amorphous SiO2 with 4.1 OH per nm², reaction [C7H17NO2Si]H* + MoO2Cl2 → [C7H17NO2Si]MoO2Cl* + HCl at a full inhibitor layer of (3-aminopropyl)triethoxysilane (bound by APTES + H* → SiC7H18NO2* + C2H6O; 1.4 per nm²), 1.45 nm² cell, gas at 10 Pa by transition-state theory on ωB97M-V//r2SCAN+rVV10 (remark: not checked against measurements; one patch of a glass that a learned potential made; the slab has a lower form; with estimated vibrations) => log₁₀ of the net reaction rate per surface site (s⁻¹) at 250 °C, side reactions ignored -4.2, log₁₀ of the net reaction rate per surface site (s⁻¹) at 400 °C, side reactions ignored -3.3, log₁₀ of the net reaction rate per surface site (s⁻¹) at 550 °C, side reactions ignored -2.7
amorphous InGaZnO4 of low density (5.24 g/cm³), Ga atom (with a share of the trapped electrons; neighbours O at 1.91, 1.92 and 1.92 Å; nearest metal Zn at 2.51 Å; 1.6 Å from the defect) at an O vacancy (charge 0; the missing O was bonded to 1 Ga and 3 Zn; nearest metals Ga at 1.6 Å, Zn at 1.7 Å, Zn at 2.5 Å, Zn at 2.6 Å and Zn at 3.7 Å) by LAK ΔSCF on r2SCAN geometries (remark: not checked against measurements; a learned potential made the glass) => gallium 2p core-level binding energy minus its mean value in the film without defects -0.46 eV